Computed values

WAlO4 (C2/m, No. 12), Re_{Al} defect, substituted fraction x = 1/8; r2SCAN+D3(BJ)-ATM; largest single-site spin moment (m_max) 1.572 Bohr magnetons
Nb5S2 (P-1, No. 2), neutral Vac_{S} defect, supercell size: 28 atoms; PBEsol; average DOS within approximately ±0.4 eV of the Fermi level 0.733 states/eV per atom